{"formula": "GaBF₄", "sg": "I4̄2m", "xc": "r²SCAN", "nearest-neighbour B–F distance [angstrom]": 1.40, "nearest-neighbour Ga–F distance [angstrom]": 2.68}
{"formula": "Pt₃CaSi₂", "sg": "C2/m", "xc": "r²SCAN", "46 component of the elastic stiffness tensor in Voigt notation [GPa]": 2.1}